Simulation summary

CoPt3O6 in Cmmm, no. 65, under 4 GPa by PBEsol+DMFT (remark: not the ground state) → largest persistent d-electron local moment in the paramagnet 2.905 μ_B, largest instantaneous d-shell magnetic moment 2.925 μ_B
MgZnTe2 in Pmc21 by DFT-PBEsol → mean atomic volume 31 Å^3/atom
Ac4N2O2BrCl in Cm, no. 8 by r²SCAN+D3(BJ)-ATM → relative permittivity εr (electronic contribution, averaged over directions) 4.577, long-wavelength refractive index n∞ averaged over polarisation directions 2.139
L12 trinickel silicide by PET-OMat-S (machine-learned potential) → mean atomic volume 11 Å^3/atom
PtSBr2 in P2_1/m, no. 11 by TPSS (remark: doubtful: it includes the strain energy of another functional's geometry) → formation energy from the elements -0.2 eV atom⁻¹
MgAu5As in P4/mmm by DFT (LDA) → calculated energy gap 0.0 eV
Zr2CO in P4/mmm, no. 123 by MACE-MPA-0 (machine-learned potential) → single-crystal elastic constant C44 93.11 GPa, polycrystalline Poisson's ratio ν (Hill average) 0.301, longitudinal wave speed cL in a polycrystal 7.644 km/s, transverse acoustic velocity vT in polycrystalline form 4.075 km/s, Debye temperature from elastic wave velocities 582.9 K
Mo3Mn3Ir3SiGe2 in Imm2, no. 44 by DFT-PBEsol (remark: doubtful) → electronic DOS in a window of about ±0.4 eV centered on the Fermi energy 0.386 states/eV per atom, electron spin polarization in an energy window around EF 32.33 %, polycrystalline shear modulus in the Voigt-Reuss-Hill approximation 103.6 GPa, Hill-averaged Young's modulus 273.5 GPa, ω_max(Γ) of the simulation cell 313.0 cm^-1, max. atomic spin moment ms 2.624 μ_B